First-principles data

| formula | system | method | remark | ¹⁷O C_Q [MHz] |
|---|---|---|---|---|
| amorphous In-Ga-Zn oxide (In:Ga:Zn = 2:1:3) | O atom (bonded to 1 In and 3 Zn at 2.00 to 2.14 Å), defect-free, quenched sample 2 | r2SCAN with semicore states | such values missed their lab check; a learned potential made the glass; the sign means little, as η is near 1 | -1.79 |
| a-InGaZnO₄ obtained at a quenching rate of 270 K ps⁻¹ | O atom (bonded to 2 In, 1 Ga and 1 Zn; to 1 In, 1 Ga and 1 Zn without the defect; 3.88 Å from the defect) at an O vacancy (charge +2; the missing O was bonded to 2 In and 2 Zn; nearest metals Zn at 1.6 Å, Zn at 1.9 Å, In at 2.5 Å, In at 2.6 Å and Ga at 3.0 Å) | HSE06 on r2SCAN geometries | such values missed their lab check; a learned potential made the glass; includes a lasting rearrangement of the glass; the sign means little, as η is near 1 | 3.14 |